First-principles data

We ran r2SCAN ΔSCF on HSE06 geometries on an O atom (bonded to 3 Si at 1.75 to 1.87 Å; 1.7 Å from the defect's centre; 4.4 Å into the amorphous SiO2 from the interface) at an O vacancy (charge +2; 5.7 Å into the amorphous SiO2 from the interface) in a stack of orthorhombic Hf0.5Zr0.5O2(100) on amorphous SiO2 (remark: atoms' shifts narrowly missed their lab check; one small model of the interface; the alloy is an ordered stand-in; includes a wider rearrangement of the stack) and found that its O 1s core-level shift (CLS) referenced to the same atom in the defect-free cell is 2.70 eV.
We ran HSE06 on C_N-C_N in h-boron nitride (at the measured lattice, charge -1, spin 1/2, about C2v symmetry, nucleus: N with 3 B at 1.41 to 1.45 Å, 2.58 Å from the atom with the most spin) and found that its principal component of A(¹⁴N) with the smallest absolute value is -0.71 MHz, its principal component of A(¹⁴N) with the second-largest magnitude is -0.97 MHz, its ¹⁴N hyperfine A-tensor eigenvalue with the largest absolute value is -1.73 MHz and its core-polarization contribution to the ¹⁴N isotropic hyperfine coupling constant is 0.34 MHz.
When the Pt_Zr defect in monoclinic zirconium oxide in P21/c (charge -1, spin 1/2, about C1 symmetry, nucleus: O with 1 Pt at 2.12 Å and 3 Zr at 2.16 to 2.31 Å, 2.12 Å from the atom with the most spin) is calculated with r2SCAN on HSE06 geometries (remark: this charge is never the stable one), the eQV_zz/h at the ¹⁷O nucleus is -4.09 MHz and the ∫(ρ↑ − ρ↓) dV over the atom's Voronoi cell is 0.011 electrons.
We ran PBEsol on HSE06 geometries on F on O's site next to Lu on Hf's site in monoclinic HfO2 in P21/c (charge +1, spin 1/2, on the O site with 3 Hf at a mean 2.08 Å, about C1 symmetry, nucleus: F with 2 Hf at 2.11 to 2.27 Å and 1 Lu at 2.22 Å, part of the defect, 2.8 Å from the atom with the most spin) and found that its ∫(ρ↑ − ρ↓) dV over the atom's Voronoi cell is 0.001 electrons.
When ZrCl4 adsorbed on bare anatase TiO2(001) (coverage 0.78 per nm², intact) is calculated with rev-vdW-DF2//r2SCAN+rVV10 (remark: not checked against measurements; the real surface's reconstruction is left out; the surface is metastable, as it has a lower form; a bond of the surface opens), the electronic adsorption energy ΔE_ads, exothermic negative is -3.46 eV.
We ran rev-vdW-DF2//r2SCAN+rVV10 on the ligand transfer O* + SOBr2 → O-SOBr* + Br*, which hands Br to a top Zn atom (originally bonded to 3 O) on bare (10-10) face of hexagonal wurtzite ZnO (surface unit cell of 1.34 nm²) (remark: not checked against measurements; a higher saddle may lie on the way; a lower path may exist; other bonds change too; the saddle covers only a later part of the step) and found that its transition-state energy relative to the initial state of the path is 0.05 eV and its energy of the TS referenced to the separated reactants is -2.69 eV.
When the aqueous oxidation of the Si-H bond of Si-H on the dimer of a nine-atom cage cut from Si(100) and capped with H (a cluster model of silicon) by H2O2 with NH3 (multi-step oxidation pathway, 3 extra explicit waters, 1 mol L⁻¹ pre-associated etchant) is calculated with ωB97M-V/C-PCM//B3LYP-D4 (remark: this method missed its lab check; probably too high, as this functional overestimates saddles with a long O-O bond), the activation free energy at 25 °C (largest rise from the reactants or any earlier minimum) is 122.8 kJ mol⁻¹ and the log10 of the Eyring rate constant per bond (s⁻¹) at 25 °C and 1 M preassociated etchant is -8.7.
We ran PBEsol on rescaled r2SCAN geometries on cleavage through a sheet of interstitial H in the (0001) plane of Ru (ruthenium metal) in P63/mmc (H areal density 5.26 nm⁻², i.e. 1 per 3 in-plane primitive cells, uncharged cell, interlayer spacing 2.13 Å at the cut) (remark: not checked against measurements) and found that its relaxed cleavage energy (sum over both faces) is 5.27 J/m2.
We ran r2SCAN+rVV10 on polar orthorhombic (Pca21) ZrO2 with La on 6.25% of the cation sites and compensating vacancies on 1.56% of the O sites ((111) film at -2% biaxial strain, one quasi-random Zr30La2O63 cell, lowest unconstrained path found for polarization reversal in 32 formula units) (remark: not checked against measurements) and found that its ferroelectric switching energy barrier is 28.6 meV per formula unit.
When a (001) superlattice of anatase TiO2 and GeO2 (5 and 1 cation planes in turn, stress-free, space group I-4m2) is calculated with HSE06 on r2SCAN+rVV10 geometries (remark: not checked against measurements), the calculated bandgap energy is 3.6 eV.
We ran PBE0-D3(BJ)/SMD//B3LYP-D4 on the attack of HF2⁻ in water that breaks the Si-Si bond (SiH2-SiH2) of cyclic SiH2(SiH2)5 (an a-Si cluster model) (explicit solvation by 3 further H2O, 1 mol dm⁻³ etchant, by an associative mechanism) (remark: this method missed its lab check; the change with temperature is unreliable) and found that its log10 k (Eyring, per bond, k in s⁻¹, 80 °C, 1 M etchant) is -4.5.
When H interstitial in amorphous In-Zn-O (In:Zn = 1:3) is calculated with HSE06 (remark: a learned potential made the glass; not checked against measurements), the σ(Em,min) over sites, proton hop to another O, q = +1 is 0.18 eV.